Calculated properties

With ωB97M-V//ωB97X-D3(BJ), we obtain for the gas-phase ion-pair formation e⁻ + WHEt5 → WHEt4⁺ (rearranged) + C2H5⁻ + e⁻ (remark: not checked against measurements; a ground state's spin is unsure) a 0 K thermochemical limit for the reaction of 8.00 eV. With CCSD(T)//ωB97X-D3(BJ), we obtain for the gas-phase dissociative ionization e⁻ + Se(OiPr)2 → Se(OiPr)⁺ + OiPr + 2 e⁻ (remark: not checked against measurements) a 0 K thermochemical limit for the reaction of 11.03 eV. Calculations on the etch step COF2(g) → COF (on 1 Al and 1 O) + F (on 1 Al), with the surface's O-Al parted (COF2 breaking its C-F bond) on bare amorphous Al2O3 (1.11 nm² cell) with HSE06-D3(BJ)//r²SCAN+rVV10 (remark: not checked against measurements; one patch of a glass that a learned potential made; the adsorbed state is a chemically bound adduct; the path starts from an adduct) yield an E_ads = E(surface + reactant) − E(surface) − E(reactant) of -1.67 eV. Calculations on the band of the antisymmetric Si-C stretch of CH3 bonded to Si (mixed with the rock of CH3 bonded to Si; skeletal bend at Si bonded to two C, N and O; one mode per cell) at the reacting site after the step O-H* + SiMe3(NC4H8) → O-SiMe2(NC4H8)* + CH4 on amorphous SiO₂ surface model (OH coverage = 4.1 nm⁻²) (simulation cell of 1.5 nm²) with rev-vdW-DF2 (remark: one small patch, and a learned potential made the glass; the product may have lower forms) yield an average length of the bonds undergoing the stretching vibration of 1.862 Å.